With DFT-PBEsol, we obtain for the (001) facet of Co₄Ni₅ (I4/mmm) (3.5 Å film) a WF of 4.9 eV.

Calculations on a Sb_Se center (site 5 of 6) in Cd₃Hg₂ZnSe₆ (Pm) (1 in 12) with r2SCAN+D3(BJ) (remark: doubtful: the moment doesn't fit the electron count, so bands are partly filled on this k-mesh) yield a total spin moment per cell of 0.764 μ_B and a maximum spin magnetic moment on a single atom of 0.205 μ_B.

With r2SCAN+D3(BJ)-ATM, we obtain for a Caᵢ[0] center in Ca₂Au₃InGa₄ (P4̄m2) (30-atom cell) a near-Fermi-level density of states (DOS, window half-width ≈ 0.4 eV) of 0.359 states/eV per atom.

With DFT-PBEsol, we obtain for a S_B center in Fe₇B₃ (P6₃mc) (1 in 12) a near-Fermi-level density of states (DOS, window half-width ≈ 0.4 eV) of 0.854 states/eV per atom, a spin polarization near EF of -14.99 %, a total spin moment per cell of 48.27 μ_B and a maximum spin magnetic moment on a single atom of 1.963 μ_B.

Calculations on the (100) surface of Ti3GaN (P4/mbm) (14.1 Å film) with DFT (LDA) yield a computed Eg of 0.0 eV.

With DFT-r2SCAN, we obtain for a La_Sr center (site 3 of 3) in BaSr₇Ti₈O₂₄ (Pm3̄m) (1 in 7) a lattice parameter a of 7.854 angstrom and a ΔV_atom/V_atom of 0.225 %.

Calculations on Ga₅PAs₃Sb (Cm) with DFT-HSE06 yield a formation energy from the elements of -0.4 eV per atom.

With vdW-DF2, we obtain for a V_Mn[0] center (site 2 of 2) in SrMnBi₂ (C2) (32-atom cell) (remark: doubtful: the moment doesn't fit the electron count, so bands are partly filled on this k-mesh) a computed energy gap between occupied and unoccupied states of 0.000 eV.

Calculations on TiMnGa₄ (P4/mmm) with r2SCAN+rVV10 yield a near-Fermi-level density of states (DOS, window half-width ≈ 0.4 eV) of 0.274 states/eV per atom.

Calculations on Sr3Ta2TiO9 (P-3m1) with PBEsol+DMFT yield a largest local d moment surviving at long times in the paramagnet of 0.268 μ_B and a maximum equal-time d-shell moment of 1.346 μ_B.

With sX-LDA, we obtain for a Kᵢ[0] center in RbKPb₂I₆ (R3) (30-atom cell) (remark: doubtful) a total spin moment per cell of 0.000 μ_B and a maximum spin magnetic moment on a single atom of 0.000 μ_B.

With r2SCAN+D3(BJ), we obtain for an ultrathin sheet of BiSeBr (P3m1) (4 layers) a cleaving energy of 0.3 J m-2.

Calculations on a (001) film of BaAuGa2 (about 14 Å thick (on the ordered crystal's own axes), with In for the outermost Ga) with optB88-vdW yield a near-Fermi-level density of states (DOS, window half-width ≈ 0.2 eV) of 0.645 states/eV per atom.

Calculations on Ta₂Pd₃ (I4/mmm) with DFT-PBEsol yield an elastic constant C33 of 316.3 GPa, an elastic constant C44 of 115.7 GPa, a VRH Poisson's ratio of 0.334, a polycrystalline P-wave velocity of 4.730 km s⁻¹, a transverse acoustic velocity vT in polycrystalline form of 2.362 km s⁻¹ and a θD from elastic constants of 316.1 K.

Calculations on the (110) facet of Ag₂PbBr₄ (C2/m) (8.5 Å film) with SG4 yield an IP of 6.0 eV.

With DFT-HSE06, we obtain for a (112̄0)-oriented slab of Ni₂AgIn₂ (about 9 Å thick, with Pd for the outermost Ag) a WF of 4.4 eV.

Calculations on Zr₅Ti₃N₈ (P4/mmm) with r2SCAN+rVV10 yield a near-Fermi-level density of states (DOS, window half-width ≈ 0.4 eV) of 0.373 states/eV per atom.

Calculations on Pb substituting for Fe in K2TlFeO4 (I-4) (1 in 4) with DFT-r2SCAN (remark: not the ground state) yield a maximum spin magnetic moment on a single atom of 3.943 μ_B.

Calculations on Te substituting for Se (site 4 of 4) in W3MoSe8 (P-6m2) (1 in 24) with r2SCANh yield a computed maximum bandgap in the neighbourhood of the Fermi energy of 1.382 eV and a computed energy gap between occupied and unoccupied states of 1.382 eV.

Calculations on a Ta_Ir[0] center (next to 6 Co, 2 Ir, 2 Ta and 2 Ti) in TiTaIr₂Co₄ (Pmm2) (32-atom cell, from the pure elements) with DFT-HSE06 (remark: doubtful: it includes the strain energy of another functional's geometry) yield a defect formation energy of 1.2 eV.

Calculations on the (100) facet of Ca₂SnO₄ (Pbam) (5.7 Å film) with DFT-HSE06 yield an IP of 6.2 eV.

With DFT-HSE06, we obtain for the (100) facet of LaFeSn₃ (I4mm) (7.0 Å film) a magnetic moment per atom of 0.5 μ_B/atom.

With r2SCAN+D3(BJ), we obtain for As substituting for Se (site 2 of 3) in HfZrSSe3 (P2/m) (1 in 12) a lattice parameter a of 6.467 angstrom, a lattice parameter b of 3.735 angstrom, a unit cell dimension c of 12.11 angstrom, an avg. dopant–NN distance (3 neighbors) of 2.649 angstrom and a ΔV_atom/V_atom of -1.415 %.

With SevenNet-0 (machine-learned potential), we obtain for a V_Hf[0] center in Hf₃PdNiAuAl₃ (P3) (27-atom cell, from the pure elements) a defect formation energy of 2.1 eV.

Calculations on a Sn_Pb center (site 1 of 2) in SrCaPb₂Te₄ (P2/m) (1 in 8) with MACE-MPA-0 (machine-learned potential) yield a substitution energy E_sub of 0.4 eV.

Calculations on an As_Se center (next to 1 Hg and 3 Zn) in HgZn₃Se₂Te₂ (R3m) (12.5% As) with DFT (LDA) (remark: doubtful) yield a total spin moment per cell of 0.000 μ_B and a maximum spin magnetic moment on a single atom of 0.000 μ_B.

With DFT-HSE06, we obtain for the (100) surface of Pd5Se (C2/m) (11.5 Å film) (remark: doubtful: it includes the strain energy of another functional's geometry) a surface energy of 1.1 J m-2.

With r2SCAN+rVV10, we obtain for CrPt₂Al (P4/mmm) a near-Fermi-level density of states (DOS, window half-width ≈ 0.4 eV) of 0.457 states/eV per atom, a spin polarization near EF of 38.78 % and a maximum spin magnetic moment on a single atom of 3.478 μ_B.

With r2SCAN+rVV10, we obtain for a Cl_Te center (site 3 of 3) in GeBi₄STe₆ (P3̄m1) (1 in 18) a lattice parameter a of 4.335 angstrom, a unit cell dimension c of 23.82 angstrom, an avg. dopant–NN distance (6 neighbors) of 3.195 angstrom and a ΔV_atom/V_atom of 0.376 %.

Calculations on pyroxene SrCoGe₂O₆ with DFT-r2SCAN (remark: doubtful) yield a directional harmonic mean hole mass ⟨1/mh*⟩⁻¹ of 7.671 mₑ.

Calculations on the (100) facet of Ni₂CuAl (I4̄m2) (7.1 Å film) with MGGAC yield a WF of 4.7 eV.

With r2SCAN+rVV10, we obtain for a N_O center (next to 1 Ni and 3 Ti) in NiTi₂O₅ (Cmcm) (1 in 30) a total spin moment per cell of 11 μ_B and a maximum spin magnetic moment on a single atom of 1.651 μ_B.